HSE06 hybrid DFT gives a (10-1)-oriented surface of LaNb<sub>3</sub>O<sub>9</sub> in P2<sub>1</sub>/m (outermost layer 2 O, subsurface La and O, from the bulk band edges) an ionization energy of 6.73 eV.

PBE0 gives the F<sub>O</sub>–Sc<sub>Zr</sub> pair in monoclinic ZrO<sub>2</sub> in P2<sub>1</sub>/c an association energy for F<sub>O</sub><sup>1+</sup> + Sc<sub>Zr</sub><sup>0</sup> ⇌ (F<sub>O</sub>-Sc<sub>Zr</sub>)<sup>1+</sup> (energy cost of separating the pair) of 0.18 eV and an association energy for F<sub>O</sub><sup>1+</sup> + Sc<sub>Zr</sub><sup>1-</sup> ⇌ (F<sub>O</sub>-Sc<sub>Zr</sub>)<sup>0</sup> (energy cost of separating the pair) of 0.47 eV.

r²SCAN with HSE06 band edges gives Sb vacancy in half-Heusler YPdSb in F-43m (in the growth that favours it most) a formation energy ΔE<sub>f</sub> with the Fermi level at the center of the bandgap of 2.75 eV.

r2SCAN meta-GGA gives a (100)-oriented surface of SrLaO<sub>2</sub>(O<sub>2</sub>) in Cm (outermost layer O, subsurface Sr, from the bulk band edges) an electron affinity (EA) of 3.37 eV.